Simulation summary

[HSE06 on r²SCAN geometries] amorphous In-Ga-Zn oxide (In:Ga:Zn = 1:3:2), nearest metal to an H on metal at an O vacancy holding two H (charge 0) (remark: such values missed their lab check; a learned potential made the glass; some sites aren't minima in HSE06; some sites include a lasting rearrangement of the glass): mean absolute ⁷¹Ga NQCC (C_Q) across 8 sites where that atom is Ga = 18.6 MHz, lowest absolute value of e²qQ/h (C_Q) for ⁷¹Ga among 8 such sites occupied by gallium = 8.5 MHz, ⁷¹Ga QCC magnitude (C_Q), max. of 8 sites where the metal is Ga = 28.9 MHz, 1σ spread in the absolute ⁷¹Ga quadrupole coupling constant C_Q across 8 sites where the atom is Ga = 8.0 MHz
[LAK on r²SCAN geometries] amorphous Ga-Zn-O with Ga:Zn = 1:1, metal with a share of the trapped electrons at an O vacancy (charge 0) (remark: such values missed their lab check; a learned potential made the glass): ⁷¹Ga QCC magnitude (C_Q), max. of 10 sites where the metal is Ga = 39.0 MHz, 1σ spread in the absolute ⁷¹Ga quadrupole coupling constant C_Q across 10 sites where the atom is Ga = 7.6 MHz
[r2SCAN] a-InGaZnO (In:Ga:Zn = 3:1:2), metal atom (of those within 4 Å) whose 1s level changes most at interstitial H (charge +1) (remark: such values missed their lab check; a learned potential made the glass; some sites aren't minima in HSE06; some sites include a lasting rearrangement of the glass): mean absolute ⁷¹Ga NQCC (C_Q) across 6 sites where that atom is Ga = 16.6 MHz, lowest absolute value of e²qQ/h (C_Q) for ⁷¹Ga among 6 such sites occupied by gallium = 8.3 MHz, ⁷¹Ga QCC magnitude (C_Q), max. of 6 sites where the metal is Ga = 26.6 MHz, 1σ spread in the absolute ⁷¹Ga quadrupole coupling constant C_Q across 6 sites where the atom is Ga = 7.3 MHz
[HSE06 on r²SCAN geometries] a-InGaZnO (In:Ga:Zn = 1:1:2), nearest metal to an H on metal at an O vacancy holding one H (charge +1) (remark: such values missed their lab check; a learned potential made the glass; some sites include a lasting rearrangement of the glass): ⁷¹Ga QCC magnitude (C_Q), max. of 5 sites where the metal is Ga = 18.7 MHz, 1σ spread in the absolute ⁷¹Ga quadrupole coupling constant C_Q across 5 sites where the atom is Ga = 2.4 MHz
[HSE06 on r²SCAN geometries] amorphous Ga-Zn-O with Ga:Zn = 5:1, nearest metal to an H on metal at an O vacancy holding two H (charge 0) (remark: such values missed their lab check; a learned potential made the glass): mean absolute ⁷¹Ga NQCC (C_Q) across 4 sites where that atom is Ga = 18.2 MHz, lowest absolute value of e²qQ/h (C_Q) for ⁷¹Ga among 4 such sites occupied by gallium = 11.6 MHz, ⁷¹Ga QCC magnitude (C_Q), max. of 4 sites where the metal is Ga = 26.7 MHz, 1σ spread in the absolute ⁷¹Ga quadrupole coupling constant C_Q across 4 sites where the atom is Ga = 6.6 MHz
[HSE06 on r²SCAN geometries] a-InGaZnO (In:Ga:Zn = 2:1:2), metal with a share of the trapped electrons at an O vacancy (charge 0) (remark: such values missed their lab check; a learned potential made the glass; some sites may ionize in a larger cell): ⁷¹Ga QCC magnitude (C_Q), max. of 11 sites where the metal is Ga = 35.5 MHz, 1σ spread in the absolute ⁷¹Ga quadrupole coupling constant C_Q across 11 sites where the atom is Ga = 6.6 MHz, size of the quadrupole coupling C_Q of ⁷¹Ga (mean over the 8 sites where it's bonded to 3 O) = 18.4 MHz, size of the quadrupole coupling C_Q of ⁷¹Ga (mean over the 3 sites where it's bonded to 4 O) = 23.6 MHz
[HSE06 on r²SCAN geometries] low-density amorphous structure of InGaZnO4 at 5.24 grams per cubic centimetre, metal with a share of the trapped electrons at interstitial H (charge -1; with two electrons trapped on metals) (remark: such values missed their lab check; a learned potential made the glass; most sites include a lasting rearrangement of the glass; most sites are probably less stable than at charge +1): mean absolute ⁷¹Ga NQCC (C_Q) across 10 sites where that atom is Ga = 23.0 MHz, lowest absolute value of e²qQ/h (C_Q) for ⁷¹Ga among 10 such sites occupied by gallium = 12.5 MHz, ⁷¹Ga QCC magnitude (C_Q), max. of 10 sites where the metal is Ga = 36.4 MHz, 1σ spread in the absolute ⁷¹Ga quadrupole coupling constant C_Q across 10 sites where the atom is Ga = 8.9 MHz
[r2SCAN] a-InGaZnO (In:Ga:Zn = 4:1:1), metal with a share of the trapped electrons at an O vacancy (charge 0) (remark: such values missed their lab check; a learned potential made the glass; some sites aren't minima in HSE06): mean absolute ⁷¹Ga NQCC (C_Q) across 5 sites where that atom is Ga = 15.9 MHz, lowest absolute value of e²qQ/h (C_Q) for ⁷¹Ga among 5 such sites occupied by gallium = 11.6 MHz, ⁷¹Ga QCC magnitude (C_Q), max. of 5 sites where the metal is Ga = 20.7 MHz, 1σ spread in the absolute ⁷¹Ga quadrupole coupling constant C_Q across 5 sites where the atom is Ga = 3.2 MHz
[HSE06 on r²SCAN geometries] a-InGaZnO (In:Ga:Zn = 5:1:6), metal with a share of the trapped electrons at an O vacancy (charge 0) (remark: such values missed their lab check; a learned potential made the glass; some sites may ionize in a larger cell; some sites include a lasting rearrangement of the glass): mean absolute ⁷¹Ga NQCC (C_Q) across 6 sites where that atom is Ga = 15.3 MHz, lowest absolute value of e²qQ/h (C_Q) for ⁷¹Ga among 6 such sites occupied by gallium = 10.4 MHz, ⁷¹Ga QCC magnitude (C_Q), max. of 6 sites where the metal is Ga = 22.9 MHz, 1σ spread in the absolute ⁷¹Ga quadrupole coupling constant C_Q across 6 sites where the atom is Ga = 4.4 MHz
[HSE06 on r²SCAN geometries] amorphous In-Ga-O with In:Ga = 1:5, metal with a share of the trapped electrons at interstitial H (charge -1; with two electrons trapped on metals) (remark: such values missed their lab check; a learned potential made the glass; some sites include a lasting rearrangement of the glass; most sites are probably less stable than at charge +1): mean absolute ⁷¹Ga NQCC (C_Q) across 5 sites where that atom is Ga = 25.4 MHz, lowest absolute value of e²qQ/h (C_Q) for ⁷¹Ga among 5 such sites occupied by gallium = 19.5 MHz, ⁷¹Ga QCC magnitude (C_Q), max. of 5 sites where the metal is Ga = 34.1 MHz, 1σ spread in the absolute ⁷¹Ga quadrupole coupling constant C_Q across 5 sites where the atom is Ga = 5.4 MHz
[HSE06 on r²SCAN geometries] amorphous In-Ga-Zn oxide (In:Ga:Zn = 3:1:1), nearest metal to an H on metal at an O vacancy holding one H (charge +1) (remark: such values missed their lab check; a learned potential made the glass): mean absolute ⁷¹Ga NQCC (C_Q) across 4 sites where that atom is Ga = 11.3 MHz, lowest absolute value of e²qQ/h (C_Q) for ⁷¹Ga among 4 such sites occupied by gallium = 6.8 MHz, ⁷¹Ga QCC magnitude (C_Q), max. of 4 sites where the metal is Ga = 14.2 MHz, 1σ spread in the absolute ⁷¹Ga quadrupole coupling constant C_Q across 4 sites where the atom is Ga = 3.3 MHz
[LAK on r²SCAN geometries] a-InGaZnO (In:Ga:Zn = 1:4:1), metal with a share of the trapped electrons at an O vacancy (charge 0) (remark: such values missed their lab check; a learned potential made the glass; some sites include a lasting rearrangement of the glass): mean absolute ⁷¹Ga NQCC (C_Q) across 13 sites where that atom is Ga = 19.6 MHz, lowest absolute value of e²qQ/h (C_Q) for ⁷¹Ga among 13 such sites occupied by gallium = 9.6 MHz, ⁷¹Ga QCC magnitude (C_Q), max. of 13 sites where the metal is Ga = 32.8 MHz, 1σ spread in the absolute ⁷¹Ga quadrupole coupling constant C_Q across 13 sites where the atom is Ga = 7.6 MHz, size of the quadrupole coupling C_Q of ⁷¹Ga (mean over the 9 sites where it's bonded to 3 O) = 22.0 MHz, size of the quadrupole coupling C_Q of ⁷¹Ga (mean over the 4 sites where it's bonded to 4 O) = 14.2 MHz
[HSE06 on r²SCAN geometries] amorphous In-Ga oxide (In:Ga = 3:1), metal with a share of the trapped electrons at an O vacancy (charge 0) (remark: such values missed their lab check; a learned potential made the glass; some sites may ionize in a larger cell): mean absolute ⁷¹Ga NQCC (C_Q) across 9 sites where that atom is Ga = 16.9 MHz, lowest absolute value of e²qQ/h (C_Q) for ⁷¹Ga among 9 such sites occupied by gallium = 10.6 MHz, ⁷¹Ga QCC magnitude (C_Q), max. of 9 sites where the metal is Ga = 22.8 MHz, 1σ spread in the absolute ⁷¹Ga quadrupole coupling constant C_Q across 9 sites where the atom is Ga = 4.4 MHz